Ga<sub>3</sub>PAs<sub>2</sub> (C222), Sn incorporated on the Ga sublattice (next to 2 As and 2 P), 8.33% Sn doping by mTASK → calculated largest energy gap near the Fermi level 1.506 eV, calculated energy separation between the highest filled and lowest empty states 0.000 eV
In4Ga4Se5Te3 (Pm), neutral Ga-on-In antisite (site 1 of 4), 32-atom cell by r²SCAN+D3(BJ) → calculated largest energy gap near the Fermi level 0.823 eV, calculated energy separation between the highest filled and lowest empty states 0.823 eV
CsAuCdTe2 (C2/m), Sb substituting for Te, 1 in 12 by HSE06 hybrid DFT → calculated largest energy gap near the Fermi level 1.833 eV, calculated energy separation between the highest filled and lowest empty states 0.000 eV
GeSi<sub>5</sub> (P6<sub>3</sub>mc) by B3PW91 → calculated largest energy gap near the Fermi level 1.467 eV, calculated energy separation between the highest filled and lowest empty states 1.467 eV